Calculated properties

r2SCAN ΔSCF on HSE06 geometries gives an O atom (bonded to 2 Si at 1.61 to 1.62 Å with an angle of 126°; 2.0 Å from the defect's centre; 5.3 Å into the amorphous SiO2 from the interface) at a Si dangling bond (backed by three O) with added F (charge 0; 4.6 Å into the amorphous SiO2 from the interface) in a stack of Si(110)–SiO2 interface (remark: atoms' shifts narrowly missed their lab check; one small model of the interface) an O 1s CLS vs. the same atom with the defect absent of 0.29 eV. HSE06 ΔSCF on r2SCAN geometries predicts that an O atom (neighbours In at 2.01 Å (which has 5 O), In at 2.08 Å (5 O), In at 2.09 Å (5 O); 2.44 Å from the defect) at an O vacancy (charge +2; the missing O was bonded to 3 In; nearest metals In at 2.1 Å, In at 2.2 Å, In at 2.4 Å, In at 2.8 Å and In at 3.3 Å) in amorphous In2O3 (remark: not checked against measurements; a learned potential made the glass; without the cell's charged background, about 0.2 eV higher per unit of positive charge) has an E_B(O 1s) − ⟨E_B(O 1s, defect-free film)⟩ of 0.21 eV.